Nb2Mn3Ir (P63/mmc), neutral Ir-on-Mn antisite, 36-atom cell, from the pure elements; HSE06 (remark: doubtful: it includes the strain energy of another functional's geometry); defect formation enthalpy ΔH$_f$ -2.64 eV
Cu2 Si1 Te3 (Fdd2), (010) facet, d$_{slab}$ = 12.5 Å; HSE06; electron affinity 4.96 eV
Cu9 Ga2 Sc1 (C2/m), Hg$_{\mathrm{Ga}}$, 1 out of 6; PET-OMat-S (machine-learned potential); substitutional energy 0.47 eV
Y2 Zn3 Zr1 (P$\bar{3}$m1), (10$\bar{1}$0) facet, d$_{slab}$ = 16.8 Å; LDA (remark: doubtful: it includes the strain energy of another functional's geometry); γ$_{surf}$ 1.47 J m⁻²
WCo2Al (P4/mmm), (110) surface, 5.7 Å film; PBEsol; γ$_{surf}$ 3.04 J m⁻²
Cu3 Ru1 S4 (I$\bar{4}$2m), neutral S$_{\mathrm{Ru}}$, 32-atom supercell, elemental reference states; LDA (remark: doubtful: it includes the strain energy of another functional's geometry); defect formation enthalpy ΔH$_f$ 1.23 eV
Au1 Cu1 Ni2 (P4mm), (110) facet, d$_{slab}$ = 5.7 Å; MACE-MPA-0 (machine-learned potential); γ$_{surf}$ 1.51 J m⁻²
D019 WIr3 (P63/mmc), Ru substituting for Ir, 1 in 18; HSE06; electronic DOS in a window of about ±0.4 eV centered on the Fermi energy 0.407 states/eV per atom